Calculated properties

trigonal AuInSb (gold indium antimonide) (space group No. 156)
functional: HSEsol+SOC
theoretical band gap: 0.0 eV

trigonal Mg-Y-Au-Cd compound MgYAu<sub>2</sub>Cd<sub>2</sub> (space group No. 164), +1.5% biaxial strain in the (0001) plane, other dimensions held
functional: MS-PBEl
density of states within about 0.2 eV of the Fermi level: 0.454 states/eV per atom
energy relative to the unstrained cell: 6.623 meV/atom
mean in-plane stress, positive in tension: 3.303 GPa

cubic ordered Hf<sub>0.75</sub>Ti<sub>0.25</sub>RhBi (space group No. 215)
functional: DFT (r2SCAN)
remark: without LO-TO splitting
top optical phonon: 211 cm-1

cubic Hf<sub>4</sub>O (hafnium oxide) (space group No. 221)
functional: rev-vdW-DF2
theoretical band gap: 0.0 eV